Simulation summary

YGaN2 (space group P-4m2, tetragonal)
functional: GGA-PBEsol
unit-cell parameter a: 3.459 Å
c lattice constant: 4.832 Å
D_calc: 5.360 g/cc
average distance from each atom to its closest neighbor: 2.065 Å
shortest Ga–neighbor distance in the first coordination shell: 2.016 Å
first-shell Ga bond distance (max.): 2.016 Å

cadmium telluride (CdTe), pressurized to 4 GPa
functional: GGA-PBE
average electron effective mass: 0.07 mₑ
lab value: CdTe (F-43m) at ambient pressure: electron mass 0.11 m_e (density-of-states)